r2SCAN+rVV10 gives Sr3Ir (space group P-31m, no. 162) a volume of 42.2 Å3/atom. r2SCAN+rVV10 predicts that Nb3Rh7 (space group Cmmm, no. 65) has a volume of 14.6 Å3/atom. r2SCAN meta-GGA predicts that Sr8Pd23NbO32 (space group Imm2, no. 44) has a volume of 12.6 Å3/atom. HSE06 hybrid DFT predicts that Sr3Fe3SbSi2O14 (space group P321, no. 150) has a volume of 13.5 Å3/atom. r2SCAN meta-GGA predicts that Lu2O2(O2) (space group C2/m, no. 12) has a volume of 12.1 Å3/atom. r2SCAN+rVV10 gives Y3MgIn2 (space group Cmmm, no. 65) a volume of 26.3 Å3/atom. r2SCAN+rVV10 gives La4Pt3Si (space group Pmm2, no. 25) a volume of 25.3 Å3/atom. r2SCAN meta-GGA gives DyZnGa (space group P63/mmc, no. 194) a volume of 19.9 Å3/atom. DFT (PBEsol) gives GaSiO3 (space group P-31m, no. 162) a volume of 11.5 Å3/atom. r2SCAN meta-GGA gives Y12Ni6Te (space group Im-3, no. 204) a volume of 24.6 Å3/atom. r2SCAN+rVV10 predicts that Ag2SnTe2S (space group Cmc21, no. 36) has a volume of 29.6 Å3/atom. r2SCAN meta-GGA predicts that Ti7NbC8 (space group Fm-3m, no. 225) has a volume of 10.3 Å3/atom.